Task: estimate the r2SCAN+U result for LaBiO3 (R-3m).
Answer: formation energy -2.6 eV per atom

Q: What does vdW-DF-cx give for Cs2 Sr2 Te3 (R-3m, No. 166)?
A: The formation energy is -1.4 eV per atom.

Q: What does r2SCAN+rVV10 give for Sr2Ni (P-3m1)?
A: The formation energy is 0.0 eV per atom.

Q: What does DFT (r2SCAN) give for As2 Sn2 Sr1 (R-3m, No. 166)?
A: The formation energy is -0.6 eV per atom.

Q: What does DFT (r2SCAN) give for Mn1 N2 Ti1 (P4/mmm, No. 123)?
A: The formation energy is -1.3 eV per atom.

Task: estimate the DFT (r2SCAN) result for C6 Sb2 Ti9 (C2/m, No. 12).
Answer: formation energy -0.9 eV per atom

Q: What does hybrid DFT (HSE06) give for ZnSiP2 (Pna21)?
A: The formation energy is -0.4 eV per atom.
Experiment gives ZnSiP2 (I-42d) a formation enthalpy of -123.9 kJ/mol.

Task: estimate the r2SCAN+D4 result for ZnP2O6N2H6 (P-3).
Answer: formation energy -1.4 eV per atom

Task: estimate the DFT (r2SCAN) result for Cu1 Os1 Re2 (Cmcm, No. 63).
Answer: formation energy 0.2 eV per atom

Q: What does DFT (r2SCAN) give for Au3 Pt13 Zr4 (C2/m, No. 12)?
A: The formation energy is -0.9 eV per atom.

Task: estimate the r2SCAN+rVV10 result for Be3 Te4 Zn1 (P6_3mc, No. 186).
Answer: formation energy -0.5 eV per atom

Task: estimate the DFT (r2SCAN) result for Be1 Co2 Zn1 (P4/mmm, No. 123) (no spin).
Answer: formation energy 0.0 eV per atom

Q: What does DFT (PBEsol) give for Hf2 K1 S4 (P2_1/m, No. 11)?
A: The formation energy is -1.7 eV per atom.

Q: What does r2SCAN+rVV10 give for Cd4ZnSe5 (R3m)?
A: The formation energy is -0.7 eV per atom.

Task: estimate the DFT (r2SCAN) result for Al2 Ca1 O4 (P2_1/c, No. 14) (no spin).
Answer: formation energy -3.3 eV per atom
Measurements on Al2 Ca1 O4 (P21/c) find a formation enthalpy of -2327 kJ/mol (298 K).

Task: estimate the r2SCAN+U result for Mg3NiO4 (Pmmn).
Answer: formation energy -2.3 eV per atom

Q: What does DFT (r2SCAN) give for Ni3 Si1 (I-4, No. 82)?
A: The formation energy is -0.4 eV per atom.
Experimentally, Ni3 Si1 (Pm-3m) has a formation enthalpy of -149 kJ/mol (298 K).

Task: estimate the DFT (r2SCAN) result for In3 Ir2 Y3 (P-62m, No. 189).
Answer: formation energy -0.7 eV per atom

Q: What does r2SCAN+rVV10 give for TiTa2Si6 (C222)?
A: The formation energy is -0.5 eV per atom.

Q: What does DFT (r2SCAN) give for Li4Sr2CaSi2N6 (C2/m)?
A: The formation energy is -1.1 eV per atom.

Q: What does r2SCAN+rVV10 give for Ca16 Sb2 Si3 Te7 (P1, No. 1)?
A: The formation energy is -1.3 eV per atom.

Task: estimate the DFT (r2SCAN) result for Co1 Ge1 (P-62m, No. 189).
Answer: formation energy -0.1 eV per atom

Q: What does r2SCAN+rVV10 give for MoSe4 (P4/mcc)?
A: The formation energy is -0.3 eV per atom.

Task: estimate the r2SCAN+rVV10 result for Ti2WO7 (P21/m).
Answer: formation energy -2.9 eV per atom